Simulation summary

Mo segregated at the fcc Cu Σ5 (210)[001] symmetric tilt GB, number of solute atoms per unit GB area = 1.17 nm⁻²
functional: RPBE
remark: the same calculation in r2SCAN missed its lab check
solute segregation energy from its most stable site in bulk Cu to the most favourable segregation site (negative for exothermic segregation): -0.20 eV